First-principles data

PdAl (P213), Co dopant on an Al site (Co_Al), 1 in every 16 substituted
functional: r2SCAN+rVV10
substitution energy E_sub: 2.36 eV

VNi5In (P4/mmm), Zn substituting for Ni (10-fold site), 1 in 20
functional: AM05
remark: doubtful: it includes the strain energy of another functional's geometry
substitution energy E_sub: 0.49 eV

YBiO3 (C2/c), Zn substituting for Bi, 1 in 8
functional: r2SCAN meta-GGA
substitution energy E_sub: 1.62 eV

Ni6SbTe2 (I4mm), Br dopant on a Te site (Br_Te) (8-fold site), 1 in every 8 substituted
functional: N12
remark: doubtful: it includes the strain energy of another functional's geometry
substitution energy E_sub: 1.72 eV

Ba2PtSi (Amm2), Sr substituting for Ba (next to 6 Ba, 3 Pt and 4 Si), 1 in 16
functional: r2SCAN+SOC
remark: doubtful: it includes the strain energy of another functional's geometry
substitution energy E_sub: 0.00 eV

Pd2Sn3 (P63/mmc), Ag dopant on a Pd site (Ag_Pd), 1 in every 12 substituted
functional: PET-MAD-S 1.6 (machine-learned potential)
substitution energy E_sub: 1.15 eV

PtNiCuAl3 (P3m1), Cd substituting for Cu, 1 in 6
functional: HSE06 hybrid DFT
substitution energy E_sub: 1.75 eV

ScTiIr (P31m), W dopant on a Ti site (W_Ti), 1 in every 9 substituted
functional: BEEF-vdW
remark: doubtful: it includes the strain energy of another functional's geometry
substitution energy E_sub: 1.10 eV

Cu2Cr3SbS8 (R-3m), Ag substituting for Cu, 1 in 4
functional: HSE06 hybrid DFT
remark: doubtful: it includes the strain energy of another functional's geometry
substitution energy E_sub: 0.69 eV

stannite Cu2HgSiTe4 (I-42m), C dopant on a Si site (C_Si), 1 in every 4 substituted
functional: HSE06 hybrid DFT
remark: doubtful: it includes the strain energy of another functional's geometry
substitution energy E_sub: 3.86 eV

zircon-type LuVO4 (I41/amd), Fe substituting for V, 1 in 6
functional: r2SCAN+rVV10
substitution energy E_sub: 6.01 eV

Pd7GaAs2Te2 (I4/mmm), I substituting for Te, 1 in 4
functional: r2SCAN-L
remark: doubtful
substitution energy E_sub: 0.33 eV

Ca2SbAt (R-3m), Br dopant on an At site (Br_At), 1 in every 7 substituted
functional: r2SCAN+rVV10
remark: doubtful: it includes the strain energy of another functional's geometry
substitution energy E_sub: -0.67 eV

Ba2LaRuO6 (R-3), Pb substituting for Ru, 1 in 4
functional: vdW-DF2
remark: not the ground state; doubtful: it includes the strain energy of another functional's geometry
substitution energy E_sub: 2.42 eV

germanium carbide (GeC) (P3m1), P dopant on a C site (P_C) (site 4 of 5), 1 in every 15 substituted
functional: TPSS
remark: doubtful: it includes the strain energy of another functional's geometry
substitution energy E_sub: 1.57 eV

TaNi5 (F-43m), Cu dopant on a Ni site (Cu_Ni) (16-fold site), 1 in every 20 substituted
functional: PET-OMat-S (machine-learned potential)
substitution energy E_sub: 0.06 eV

MgZnRhO4 (#74), boron replacing zinc, 1 in 4
functional: r2SCAN meta-GGA
substitution energy E_sub: -1.53 eV

AgInSn2 (P4/mmm), Pb dopant on an Ag site (Pb_Ag), 1 in every 9 substituted
functional: GGA-PBEsol
substitution energy E_sub: 0.34 eV

Ca2PtNi3 (R-3m), Ti substituting for Ca, 1 in 8
functional: MACE-MPA-0 (machine-learned potential)
substitution energy E_sub: 0.46 eV

Pt3Se4 (R-3m), I substituting for Se (site 2 of 2), 1 in 16
functional: DFT-LDA
remark: doubtful: it includes the strain energy of another functional's geometry
substitution energy E_sub: 0.11 eV

In4Sn3O12 (P1), Ga dopant on an In site (Ga_In) (site 3 of 4), 1 in every 8 substituted
functional: HSE06 hybrid DFT
substitution energy E_sub: -0.35 eV

CsB2TaO6 (Pmn21), Re dopant on a Ta site (Re_Ta), 1 in every 4 substituted
functional: HSE06 hybrid DFT
remark: doubtful: it includes the strain energy of another functional's geometry
substitution energy E_sub: 6.35 eV

BaSrRhGe (R3m), Hf substituting for Sr, 1 in 7
functional: r2SCAN meta-GGA
remark: doubtful
substitution energy E_sub: 0.69 eV

YScN2 (Cmmm), C dopant on a N site (C_N) (site 4 of 4), 1 in every 24 substituted
functional: MACE-MPA-0 (machine-learned potential)
substitution energy E_sub: 3.44 eV

Li2O (Fm-3m), Se substituting for Li, 1 in 16
functional: GGA-PBEsol
substitution energy E_sub: 4.93 eV

MgSnN2 (Pna21), Nb substituting for Sn, 1 in 8
functional: r2SCAN meta-GGA
substitution energy E_sub: -1.98 eV

In2GaAl4P7 (Imm2), Pb dopant on an In site (Pb_In), 1 in every 4 substituted
functional: DFT-LDA
remark: doubtful: it includes the strain energy of another functional's geometry
substitution energy E_sub: 1.69 eV

Cd4GeSe6 (Cc), In substituting for Cd (site 2 of 4), 1 in 16
functional: r2SCAN-L
remark: doubtful: it includes the strain energy of another functional's geometry
substitution energy E_sub: 0.68 eV

Ca2BiAs (P4/mmm), Sn dopant on a Bi site (Sn_Bi), 1 in every 8 substituted
functional: OFR2
substitution energy E_sub: 0.31 eV

Mg2TiIr5B2 (P4/mbm), Ta dopant on a Ti site (Ta_Ti), 1 in every 4 substituted
functional: r2SCAN+SOC
remark: doubtful: it includes the strain energy of another functional's geometry
substitution energy E_sub: 0.58 eV

ZrMoN2 (P-6m2), F dopant on a N site (F_N) (next to 3 Mo and 2 Zr), 1 in every 16 substituted
functional: rMS-RPBEl
remark: doubtful: it includes the strain energy of another functional's geometry
substitution energy E_sub: -2.64 eV

V3C2 (Cmcm), Ti substituting for V (4-fold site), 1 in 18
functional: r2SCAN+rVV10
substitution energy E_sub: -0.11 eV